DFT results

Formula	Symmetry	Method	Calculated band gap [eV]
KCr₄S₈	R3̄m, no. 166	r2SCAN	0.0